Computed values

Formula & Symmetry & System & Theory & Remark & Result & lab value \\
\hline
monoclinic ScSeS (100) surface & P21, no. 4 & 7.4 Å film & hybrid DFT (HSE06) & doubtful: it includes the strain energy of another functional's geometry & γ_surf 0.46 J/m² & - \\
hexagonal Ni7Ge4 & P-6m2, no. 187 & point defect V_{Ge}^{0} (10-fold site), 33-atom cell & DFT (r2SCAN) & - & electronic DOS in a window of about ±0.4 eV centered on the Fermi energy 0.614 states/eV per atom & - \\
monoclinic Sr2Pd6Ga & C2/m, no. 12 & - & hybrid DFT (HSE06) & - & calculated bandgap 0.00 eV & - \\
FeIrPt6 & I4/mmm & - & DFT (PBEsol) & - & electronic DOS in a window of about ±0.2 eV centered on the Fermi energy 0.860 states/eV per atom; spin polarization near the Fermi level 7.66 %; Hill-averaged shear modulus GH 108.3 GPa; E_Hill 288.2 GPa; C11 396.1 GPa; C12 240.6 GPa & - \\
tetragonal SnGe5 & P-4m2, no. 115 & point defect P_{Ge} (site 3 of 6), 1 in 20 & SG4 & - & substitution energy 0.49 eV & - \\
Pb2CdSeTe2 & Imm2 & - & vdW-DF2 & - & electronic DOS in a window of about ±0.2 eV centered on the Fermi energy 0.113 states/eV per atom & - \\
Pt2AuTe3 & P-3m1 & - & optB88-vdW & doubtful: it includes the strain energy of another functional's geometry & heat of formation -0.14 eV atom⁻¹ & - \\
trigonal Ti2N (10-10) surface & P-31m, no. 162 & 11.8 Å film & DFT (r2SCAN) & - & mean nearest-neighbour distance 2.020 angstrom; vertical distance between the film's topmost and bottommost nuclei 10.35 angstrom; smallest interatomic separation 1.899 angstrom & - \\
tetragonal PtAg3 (100) surface & I4/mmm, no. 139 & 6.1 Å film & HSE12s+SOC & - & electron work function 4.44 eV & - \\
Ca5VO6 & C2/m & N substituting for O (site 1 of 2), 1 in 24 & hybrid DFT (HSE06) & not the ground state & a-axis lattice constant 5.771 angstrom; unit cell dimension b 10.00 angstrom; unit-cell edge length c 5.761 angstrom; mean dopant–neighbour distance over the 6 closest atoms 2.337 angstrom; volume change per atom 0.086 % & - \\
orthorhombic Nb3WMo2 (001) surface & Imma, no. 74 & 20.3 Å film & SG4 & doubtful: it includes the strain energy of another functional's geometry & γ_surf 3.03 J/m² & - \\
Cu2ZnSnS4 & P-42m & neutral Cu vacancy, 32-atom cell, from the pure elements & mBEEF & doubtful: it includes the strain energy of another functional's geometry & ΔEf 0.69 eV & - \\
orthorhombic Ir3Rh3Ti2 & Pmmm, no. 47 & - & DFT (r2SCAN) & - & a-axis lattice constant 3.832 angstrom; unit cell dimension b 3.843 angstrom; unit-cell edge length c 7.663 angstrom; density 14.44 g/cc; mean nearest-neighbour distance 2.708 angstrom; Ti–neighbour distance averaged over the 12 closest atoms 2.712 angstrom & - \\
cubic AgCuSn (110) surface & F-43m, no. 216 & 10.7 Å film & HSE12s & - & calculated bandgap 0.00 eV & - \\
tetragonal Ta2WO6 & P42/mnm, no. 136 & - & hybrid DFT (HSE06) & doubtful & calculated lowest direct bandgap 0.340 eV & - \\
orthorhombic Sr2SiO4 & Fddd, no. 70 & - & r2SCAN+rVV10 & doubtful: it includes the strain energy of another functional's geometry & heat of formation -3.32 eV atom⁻¹ & Sr2SiO4 (phase not stated): formation enthalpy -2302.9 kJ/mol (298 K) \\
Li4ZnN2 & R-3m & - & rSCAN & doubtful: it includes the strain energy of another functional's geometry & heat of formation -0.51 eV atom⁻¹ & - \\
trigonal La3IrNi2Sn3 & P31m, no. 157 & point defect V_{Sn}^{0}, 27-atom cell, from the pure elements & vdW-DF2 & doubtful: it includes the strain energy of another functional's geometry & ΔEf 1.34 eV & - \\
monoclinic Mg4ZnCd5Se8Te2 & Cm, no. 8 & - & hybrid DFT (HSE06) & doubtful: it includes the strain energy of another functional's geometry & formation energy referenced to the R3m phases of Mg2Zn3Se4Te and Mg2Cd3Se4Te 2.182 meV per atom & - \\
Ti4Ag3 & I4/mmm & - & DFT (PBEsol) & without LO-TO splitting & highest Γ-point phonon frequency 301 cm-1 & - \\
tetragonal Hf3MnIr2 (110) surface & P4/mmm, no. 123 & 9.2 Å film & mBEEF & doubtful: it includes the strain energy of another functional's geometry & γ_surf 1.82 J/m² & - \\
wurtzite SiC & - & point defect Br_{C}, 1 in 36 & DFT-LDA & doubtful: it includes the strain energy of another functional's geometry & substitution energy 7.17 eV & - \\
Ta2WRu9 & P4/mmm & neutral Ta-on-W antisite, 48-atom cell, from the pure elements & MACE-MPA-0 (machine-learned potential) & - & ΔEf -0.60 eV & - \\
Y4CNS2 & P-3m1 & neutral C-on-S antisite, 32-atom cell & DFT (r2SCAN) & - & average outward relaxation of the first-neighbor shell around the defect -0.180 angstrom; maximum host-atom displacement 0.225 angstrom & - \\